First-principles data

Within a learned potential, on a structure that the potential relaxed and DFT didn't, KPt3Ga4 [P4/mmm] is found to have a volume of the MLFF-optimized structure without DFT optimization of 18.85 Å³/atom, a MLIP formation energy (MLIP-relaxed structure, no DFT relaxation) of -0.464 eV/atom and a machine-learned force field energy above the hull of competing phases (MLFF-optimised geometry, not optimised by DFT) of 122 meV atom⁻¹.

Within a learned potential, on a structure that the potential relaxed and DFT didn't, LaNiO₄ [P-1] is found to have a volume of the MLFF-optimized structure without DFT optimization of 12.62 Å³/atom, a MLIP formation energy (MLIP-relaxed structure, no DFT relaxation) of -1.909 eV/atom and a machine-learned force field energy above the hull of competing phases (MLFF-optimised geometry, not optimised by DFT) of 195 meV atom⁻¹.

Within a learned potential, on a structure that the potential relaxed and DFT didn't, Ni6Pd2Hg2Zn5Al2 [Cmmm] is found to have a volume of the MLFF-optimized structure without DFT optimization of 13.26 Å³/atom, a MLIP formation energy (MLIP-relaxed structure, no DFT relaxation) of -0.406 eV/atom and a machine-learned force field energy above the hull of competing phases (MLFF-optimised geometry, not optimised by DFT) of 28 meV atom⁻¹.

Within a learned potential, on a structure that the potential relaxed and DFT didn't, NaLiSrRuSi [P4/nmm] is found to have a volume of the MLFF-optimized structure without DFT optimization of 25.47 Å³/atom, a MLIP formation energy (MLIP-relaxed structure, no DFT relaxation) of -0.290 eV/atom and a machine-learned force field energy above the hull of competing phases (MLFF-optimised geometry, not optimised by DFT) of 44 meV atom⁻¹.